First-principles data

According to PBEsol ΔSCF on r2SCAN+rVV10 geometries, a Hf atom (in C13H17Hf; bonded to 11 C, and to O of the surface) of the adsorbed product of the step O-H* + Hf(MeCp)2Me(OMe) → O-Hf(MeCp)2Me* + MeOH on (-111)-oriented monoclinic HfO2 after surface hydroxylation (2.3 × 10¹⁴ terminal and 2.3 × 10¹⁴ bridging OH groups/cm²) (at a coverage of 0.76/nm²) (remark: not checked against measurements; the product may have lower forms; less sure for a transition metal in a compound) has a core-level Hf 4f7/2 binding-energy shift (relative to Hf bonded to O and 11 C in gaseous Hf(MeCp)2Me(OMe)) of -0.30 eV.